When TaYB4 (P6/mmm, no. 191) is calculated with DFT-r2SCAN, the interband ε2 (3 eV) is 15 and the interband ε2 (5 eV) is 9.9.

We ran r2SCAN+rVV10 on Bi2Ag (C2/m, no. 12) and found that its interband ε2 (3 eV) is 5.6 and its interband ε2 (5 eV) is 8.2.

We ran DFT-r2SCAN on AlAg8Mg2 (Immm, no. 71) and found that its interband ε2 (3 eV) is 5.9 and its interband ε2 (5 eV) is 3.6.

We ran DFT-r2SCAN on ZnRh3Sr2Sb4 (P-4m2, no. 115) and found that its interband ε2 (0.5 eV) is 55, its interband ε2 (0.75 eV) is 34, its interband ε2 (1 eV) is 24, its interband ε2 (1.25 eV) is 20, its interband ε2 (1.5 eV) is 14 and its interband ε2 (2 eV) is 8.8.

When Au3Yb5 (I4/mcm, no. 140) is calculated with DFT-r2SCAN, the interband ε2 (0.5 eV) is 80, the interband ε2 (0.75 eV) is 53, the interband ε2 (1 eV) is 42, the interband ε2 (1.25 eV) is 33, the interband ε2 (1.5 eV) is 26 and the interband ε2 (2 eV) is 16.

When Ti3Si (Pm-3m) is calculated with DFT-r2SCAN, the interband ε2 (0.5 eV) is 80, the interband ε2 (0.75 eV) is 68, the interband ε2 (1 eV) is 49, the interband ε2 (1.25 eV) is 42, the interband ε2 (1.5 eV) is 24 and the interband ε2 (2 eV) is 18.

We ran DFT-r2SCAN on TaSc2Mg3N6 (C2/m, no. 12) and found that its interband ε2 (3 eV) is 2.3 and its interband ε2 (5 eV) is 4.0.

We ran DFT-r2SCAN on IrMg2Si2 (C2/m, no. 12) and found that its interband ε2 (0.5 eV) is 32, its interband ε2 (0.75 eV) is 28, its interband ε2 (1 eV) is 24, its interband ε2 (1.25 eV) is 23, its interband ε2 (1.5 eV) is 18 and its interband ε2 (2 eV) is 15.

We ran DFT-r2SCAN on Ta5W4Mn (P4/mmm) and found that its interband ε2 (3 eV) is 18 and its interband ε2 (5 eV) is 21.

When Al3Sc2 (Fdd2, no. 43) is calculated with DFT-r2SCAN, the interband ε2 (3 eV) is 12 and the interband ε2 (5 eV) is 12.

We ran DFT-r2SCAN on YMnNiSi2 (I-4m2) and found that its interband ε2 (0.5 eV) is 20, its interband ε2 (0.75 eV) is 28, its interband ε2 (1 eV) is 20, its interband ε2 (1.25 eV) is 16, its interband ε2 (1.5 eV) is 17 and its interband ε2 (2 eV) is 16.

When SnIn3Pt4Ba2 (P-4m2, no. 115) is calculated with DFT-r2SCAN, the interband ε2 (3 eV) is 7.3 and the interband ε2 (5 eV) is 5.7.